Within BEEF-vdW, ordered Sr0.5Ca0.5TiO3(100) (I-42m, tetragonal) (d_slab = 5.4 Å) is found to have an electron affinity of 2.67 eV. The (110) surface of B2PAs (I-42d) (6.6 Å film) was studied in HISS, where its electron affinity equals 4.64 eV. Within HSE06+D3, an isolated sheet of TaVMo2O11 (R3m, rhombohedral) (2-layer-thick film) (remark: doubtful) is found to have an electron affinity of 7.87 eV. ordered AlP0.6Sb0.4(100) (Imm2, orthorhombic) (d_slab = 6.1 Å) was studied in DFT (LDA), where its electron affinity equals 5.24 eV.